| Compound | Space group | Case | Method | Result | observed |
|---|---|---|---|---|---|
| Rb₂CuHgBr₅ | Cmc2₁ | - | r²SCAN+rVV10 | shortest Cu–Br bond length 2.37 Å; shortest Hg–Br bond length 2.68 Å; shortest Rb–Br bond length 3.30 Å | - |
| Na₂CeCuF₈ | P1̄ | - | hybrid DFT (HSE06) | theoretical band gap 3.0 eV | - |
| cobalt gallate | P4₁22 | - | hybrid DFT (HSE06) | theoretical band gap 2.9 eV | CoGa2O4 (spinel, Fd-3m): optical gap 3.55 eV (single crystal, pseudo-direct, optical absorption) |
| Nb₄MoRh | P2/m | - | DFT (r2SCAN) | ρλ along the worst axis 14.3 ×10⁻¹⁶ Ω m² | - |
| W₂B₃ | Imm2 | - | DFT (r2SCAN) | cell volume per atom 10 Å^3/atom | - |
| alpha-strontium bromide | - | - | r²SCAN+rVV10 | modulus of elasticity in shear 14.7 GPa; tensile modulus 37.4 GPa; Poisson's ratio 0.28; crystal density 4.33 g/cm3; bulk modulus 27.1 GPa; universal anisotropy index A^U 0.17 | density 4216 kg/m³ (297 K) |
| Eu₂RhH₇ | C2/c | - | DFT (r2SCAN) | degree of transport spin polarisation 100 % | - |
| Ba₉In₃N₂ | P3̄m1 | - | DFT (r2SCAN) | number of electrons outside the atoms per formula unit 0.18 | - |
| Tl3In3SnBr8 | R-3m | - | r²SCAN+rVV10 | Tl-site V_zz 4.17 ×10²¹ V/m²; quadrupole asymmetry parameter for thallium 0.51; In-site V_zz 1.59 ×10²¹ V/m²; quadrupole asymmetry parameter for indium 0.47; magnitude of the In quadrupole coupling constant 29.6 MHz; highest-frequency In NQR line 4.85 MHz | - |
| RaPb₃O₄ | P6̄2c | - | DFT (r2SCAN) | 6s orbital population per Pb atom (occupied states) 1.6; occupied Pb 6s band center relative to the valence band maximum -5.92 eV; 6p orbital population per Pb atom (occupied states) 1.3; occupied Pb 6p band center relative to the valence band maximum -2.20 eV; 2p orbital population per O atom (occupied states) 5.0; occupied O 2p band center relative to the valence band maximum -1.88 eV | - |
| calcium scandate | Pnma | - | DFT (r2SCAN) | electron band mass 1.10 m_0 | - |
| β-rubidium oxalate | - | - | DFT (r2SCAN) | hull distance 29 meV per atom; atomisation energy per atom 5.18 eV per atom; crystal density 3.35 g/cm3 | - |
| C₂₈H₂₄N₂O₄S₄ | P1̄ | - | r²SCAN+rVV10 | hole effective mass m_h* at 3° from [100] 5.6 m_0 | - |
| Ta6RhAu | Pm-3 | 197Au Mössbauer spectrum | DFT (r2SCAN) | Au quadrupole splitting 0.00 mm/s | - |
| PrPdIn₂ | I4mm | - | DFT (r2SCAN) | volume-normalised absorption cross-section of a small spherical particle in water over 400–700 nm 14 μm²/μm³; volume-normalised absorption cross-section of a small spherical particle in water over 700–1350 nm 4.6 μm²/μm³ | - |
| UAm₃O₇ | Cmcm | - | r²SCAN+U | mean atoms-in-molecules (AIM) charge on U 2.76 e; mean atoms-in-molecules (AIM) charge on Am 2.09 e; mean atoms-in-molecules (AIM) charge on O -1.29 e | - |